r2SCAN+rVV10 gives PrEuTe2 (R-3m) a ΔEf of -1.83 eV atom⁻¹.
r2SCAN+U gives orthorhombic Li3VF6 (remark: the magnetic order is undecided) a largest atomic magnetic moment of 1.53 μ_B, a net magnetization of 0.23 T and an energy advantage of parallel spin alignment over the best alternative arrangement of 0.0 meV per magnetic atom.
r2SCAN predicts that cuprite Cu2O has a ΔEf of -0.49 eV atom⁻¹. Measurements on it find a formation enthalpy of -168.6 kJ/mol (cuprite, 298 K).
r2SCAN predicts that MgSi7P10 (P1) has a ΔEf of -0.19 eV atom⁻¹.
r2SCAN predicts that HfRuP (P-62m) has a magnetization M of 0.00 μ_B/atom.
HSE06 gives Mg2NiH4 (C2/c) a computed direct band gap of 2.63 eV. Experimentally, Mg2NiH4 (C2/c) has a band gap of 1.68 eV (low-temperature monoclinic, powder, resistivity and reflection).
r2SCAN gives Zr2Ni17 (R-3m) a mean atomic volume of 11.7 A^3/atom.
r2SCAN gives TmNi2Al3 (P6/mmm) (remark: 4f moments left out) a magnetization M of 0.00 μ_B/atom.